Relaxed structures from a DFT study of La on Hf's site next to Ta on Hf's site in HfZrO4 (Pc); polar orthorhombic phase, Hf and Zr in alternate (001) planes

They can include metastable forms, forms that only their symmetry keeps from distorting, and reference structures, such as a clean host or a free molecule. Many lattices were held, and may come from another functional. Learned potentials proposed many of the starting structures, and made any amorphous part.

A supercell with the defect (22 Hf, 1 La, 96 O, 1 Ta and 24 Zr atoms, charge +1, net moment 1 μB), relaxed in HSE06:
144
Lattice="-5.2731 -10.1022 5.0861 -5.25 5.0511 -10.1482 5.2808 -5.0511 -10.1641" pbc="T T T"
Zr -0.134 -1.211 -17.744
O -1.429 -4.907 -16.462
O -1.386 0.186 -16.451
O -0.716 -2.219 -15.954
Ta -2.384 -6.199 -15.242
Hf 0.223 -3.865 -15.231
Hf -2.434 -1.172 -15.213
O -3.749 -5.27 -14.025
O -1.175 -4.871 -13.989
O -3.813 -0.186 -13.957
O -1.183 0.184 -13.948
O -1.929 -7.203 -13.539
O -4.54 -2.908 -13.416
O 0.715 -2.873 -13.435
O -1.914 -2.178 -13.419
O -4.479 -7.875 -13.131
Zr -0.131 -6.234 -12.706
Zr -2.756 -3.863 -12.681
Zr 2.474 -3.877 -12.727
Zr -0.147 -1.175 -12.683
Zr -2.776 1.191 -12.664
Zr -2.763 -8.913 -12.637
Zr -5.443 -6.214 -12.619
O 3.754 -4.974 -11.489
O -4.029 -10.295 -11.375
O -1.389 -9.934 -11.405
O -4.03 -5.23 -11.417
O 1.188 -5.222 -11.425
O -1.409 -4.876 -11.424
O -4.028 -0.187 -11.405
O -1.396 0.185 -11.4
O -0.739 -7.265 -10.935
O -3.338 -2.86 -10.87
O 1.982 -2.868 -10.88
O -5.971 -2.209 -10.884
O -0.697 -2.202 -10.882
O -5.989 -7.231 -10.827
O -3.331 2.179 -10.837
O -3.302 -7.947 -10.748
Hf 0.19 -8.916 -10.198
Hf 0.185 -3.883 -10.155
Hf -2.452 -11.28 -10.145
Hf -5.081 -8.929 -10.145
Hf 2.794 -6.262 -10.147
Hf -2.444 -6.223 -10.14
Hf -5.069 -3.873 -10.139
Hf -2.436 -1.178 -10.146
Hf -5.067 1.178 -10.135
O -3.837 -10.293 -8.861
O -1.211 -9.882 -8.909
O 1.396 -5.256 -8.896
O -3.831 -5.235 -8.89
O -6.46 -4.868 -8.872
O -1.193 -4.87 -8.895
O -3.82 -0.199 -8.885
O -6.445 0.165 -8.867
O -1.193 0.175 -8.886
O 3.951 -4.99 -8.799
O -1.898 -12.281 -8.357
O 0.702 -7.935 -8.378
O 3.35 -7.299 -8.371
O 0.749 -2.845 -8.389
O -7.161 -2.19 -8.361
O -1.915 -2.19 -8.354
O -4.569 -7.931 -8.311
O -7.196 -7.216 -8.316
O -1.927 -7.211 -8.33
O -4.553 -2.881 -8.34
O -4.554 2.162 -8.328
Zr -0.106 -11.227 -7.756
Zr -2.829 -8.884 -7.633
Zr 2.474 -8.916 -7.623
Zr -0.152 -6.25 -7.609
Zr -5.418 -6.222 -7.592
Zr -8.012 -3.896 -7.637
Zr -2.774 -3.875 -7.604
Zr 2.466 -3.91 -7.614
Zr -5.392 -1.194 -7.611
Zr -0.158 -1.188 -7.601
Zr -2.778 1.181 -7.616
O 1.264 -10.27 -6.364
O -9.19 -5.283 -6.377
O -4.053 -10.276 -6.303
O -1.383 -9.915 -6.308
O -4.024 -5.24 -6.331
O 1.224 -5.238 -6.334
O -1.4 -4.885 -6.332
O -6.633 -4.807 -6.313
O -4.047 -0.166 -6.338
O -1.408 0.18 -6.333
O -0.755 -11.841 -5.85
O -3.346 -7.923 -5.792
O 1.909 -7.895 -5.805
O -0.723 -7.288 -5.801
O -5.986 -7.22 -5.782
O 1.909 -2.854 -5.817
O -3.362 -2.849 -5.811
O -8.464 -2.658 -5.841
O -0.724 -2.213 -5.814
O -3.344 2.194 -5.787
O -5.951 -2.114 -5.715
Hf -5.108 -8.896 -5.051
Hf 0.208 -8.937 -5.061
Hf -7.726 -6.2 -5.055
Hf -2.445 -6.234 -5.07
Hf -5.071 -3.875 -5.056
Hf 0.186 -3.876 -5.066
Hf -2.441 -1.188 -5.072
La 0.066 -13.851 -5.039
Hf -2.577 -11.242 -5.006
O -3.86 -10.25 -3.762
O -1.222 -9.91 -3.785
O -3.825 -5.221 -3.825
O -6.457 -4.863 -3.796
O -1.185 -4.887 -3.817
O -3.831 -0.194 -3.82
O -1.195 0.173 -3.819
O -9.06 -5.253 -3.724
O -1.861 -12.366 -3.361
O -4.556 -7.904 -3.264
O -7.182 -7.242 -3.255
O -1.929 -7.216 -3.259
O -4.563 -2.877 -3.257
O 0.71 -2.869 -3.277
O -1.916 -2.206 -3.303
Zr -2.79 -8.886 -2.498
Zr -5.429 -6.232 -2.523
Zr -0.141 -6.24 -2.536
Zr -2.775 -3.879 -2.544
Zr -0.151 -1.187 -2.517
O -4.037 -5.236 -1.271
O -1.398 -4.869 -1.258
O -4.06 -10.28 -1.247
O -1.433 -9.922 -1.226
O -3.361 -7.904 -0.687
O -5.98 -7.235 -0.683
O -3.371 -2.864 -0.74
O -0.716 -2.199 -0.709
Hf -2.48 -11.291 0.027
Hf -5.103 -8.935 0.015
Hf -2.426 -6.231 -0.002
O -3.846 -10.264 1.248
O -3.838 -5.232 1.23
O -4.578 -7.938 1.876
